Calculated properties

AuTlBr₄ (C2/m, #12), two-dimensional (2D) nanosheet, 2-layer slab | HISS+SOC | ionization energy 7.56 eV
RbBa2TaO5 (Immm), (100) surface, 4.0 Å film | HSE03 | ionization energy 4.28 eV
B₂NP(112̄0) surface (R3m, #160), 5.8 Å thick layer | DFT-PBEsol | ionization energy 5.15 eV
In₂Ga₂N₃As(112̄0) surface (R3m, #160), 7.1 Å thick layer | hybrid DFT (HSE06) (remark: doubtful: this k-mesh is coarse for a metal) | ionization energy 5.32 eV